{"formula": "hcp osmium", "case": "at 2 GPa", "xc": "PBE", "density of states within about 0.2 eV of the Fermi energy [states/eV per atom]": 0.597, "average band velocity magnitude at EF [10⁵ m/s]": 7.726, "ħω_p (directional average) [eV]": 8.393, "ωp (basal plane) [eV]": 7.912, "intraband plasma frequency ωp (E ∥ c) [eV]": 9.282, "direction-averaged resistivity scaling figure of merit (ρ0λ) [10⁻¹⁶ Ω m²]": 5.573}
{"formula": "Fe₃Ge₂", "sg": "P6̄m2, #187", "xc": "LDA", "single-crystal elastic constant C12 [GPa]": 151.1, "single-crystal elastic constant C13 [GPa]": 83.55, "single-crystal elastic constant C33 [GPa]": 366.4, "single-crystal elastic constant C44 [GPa]": 71.22, "Hill-averaged Poisson ratio": 0.299, "speed of sound (longitudinal, polycrystalline) [km/s]": 5.894}
{"formula": "Be₃In", "sg": "P6̄m2, #187", "xc": "PBEsol", "lowest optical phonon frequency at Γ (imaginary shown as negative) [cm⁻¹]": 59.54}
{"formula": "GaAlBN₃", "sg": "P3m1, #156", "case": "at 7.5 GPa", "xc": "mBJ", "average electron effective mass [m0]": 0.44}
{"formula": "Au₃CuNi₂Sn₂", "sg": "Amm2, #38", "xc": "r2SCAN", "density of states within about 0.2 eV of the Fermi energy [states/eV per atom]": 0.451}
{"formula": "LaYLu2O6", "sg": "P4/mmm", "case": "at 1.5 GPa", "xc": "MS2", "calculated energy gap [eV]": 1.25}
{"formula": "GeSiO2S2", "sg": "C2", "xc": "PBEsol", "remark": "doubtful", "average electron effective mass [m0]": 0.93}
{"formula": "SrMn₂As₂", "sg": "P3̄m1, #164", "case": "spins ferromagnetic", "xc": "PBEsol", "V/N [Å³/atom]": 19.6}